DFT results

When BaGeP2S6 (space group #7) is calculated with r2SCAN, the high-frequency dielectric constant ε_∞ is 5.29.
We ran r2SCAN on scheelite-type SrMoO4 (space group #88) and found that its high-frequency dielectric constant ε_∞ is 3.46, its min. optical phonon freq. (Γ point) is 96 cm^-1 and its frequency of the highest optical mode at the Γ point (LO–TO splitting included) is 917 cm^-1.
We ran r2SCAN on PbLuCuSe2S (space group #62) and found that its high-frequency dielectric constant ε_∞ is 9.75, its min. optical phonon freq. (Γ point) is 15 cm^-1 and its frequency of the highest optical mode at the Γ point (LO–TO splitting included) is 287 cm^-1.
When sodalite-type Na4Ga3Ge3O12Cl is calculated with r2SCAN, the high-frequency dielectric constant ε_∞ is 2.50, the min. optical phonon freq. (Γ point) is 76 cm^-1, the frequency of the highest optical mode at the Γ point (LO–TO splitting included) is 877 cm^-1 and the average frequency of the IR-active modes is 163 cm^-1.
We ran HSE06 on potassium hafnium fluoride (K2HfF6) (space group #225) and found that its high-frequency dielectric constant ε_∞ is 1.86, its min. optical phonon freq. (Γ point) is -89 cm^-1 and its frequency of the highest optical mode at the Γ point (LO–TO splitting included) is 602 cm^-1.
We ran r2SCAN on In6WO12 (space group R-3) and found that its high-frequency dielectric constant ε_∞ is 4.83, its min. optical phonon freq. (Γ point) is 93 cm^-1, its frequency of the highest optical mode at the Γ point (LO–TO splitting included) is 819 cm^-1 and its average frequency of the IR-active modes is 120 cm^-1.
We ran r2SCAN on LiBO2 (space group #14) and found that its high-frequency dielectric constant ε_∞ is 2.50, its frequency of the lowest-lying optical mode is 102 cm^-1, its frequency of the highest optical mode at the Γ point (LO–TO splitting included) is 1604 cm^-1 and its dielectric factor 1/ε∞ − 1/ε0 in the Fröhlich coupling is 0.205.
We ran r2SCAN on Re2O5(SO4)2 (space group #57) and found that its high-frequency dielectric constant ε_∞ is 3.57.
We ran r2SCAN on sodium tantalum oxide (NaTaO3) (space group #160) and found that its high-frequency dielectric constant ε_∞ is 4.57, its frequency of the lowest-lying optical mode is 36 cm^-1, its frequency of the highest optical mode at the Γ point (LO–TO splitting included) is 876 cm^-1 and its in-phase vibration frequency of Na and its periodic replicas is 121 cm^-1.
When CaGeP2S6 (space group #4) is calculated with r2SCAN, the high-frequency dielectric constant ε_∞ is 6.17.
When Tl2SiSe3 (space group P-1) is calculated with r2SCAN, the high-frequency dielectric constant ε_∞ is 7.51.
When chalcopyrite In0.5Ga0.5P is calculated with r2SCAN, the high-frequency dielectric constant ε_∞ is 9.56.